Simulation summary

Crystal & Symmetry & Theory & Bulk modulus K [GPa] \\
\hline
TaTeCl9 & C2/c & r²SCAN+rVV10 & 11 \\
Al$_{7}$Mg$_{6}$ & R-3m, rhombohedral & DFT (r2SCAN) & 61 \\
Ag8Cu8Zn7ZrSn8Se32 & I-4 & r²SCAN+rVV10 & 60 \\
CuLi$_{2}$O$_{2}$ & C2/m, monoclinic & DFT (r2SCAN) & 99 \\
GeI$_{2}$Cl & C2/m, monoclinic & r²SCAN+rVV10 & 8 \\
GaCrTeO6 & P42nm & r²SCAN+rVV10 & 225 \\
ThGdTe$_{6}$ & Amm2, orthorhombic & DFT (r2SCAN) & 34 \\
RhNi$_{3}$Si$_{2}$ & Pmc2$_{1}$, orthorhombic & DFT (r2SCAN) & 225 \\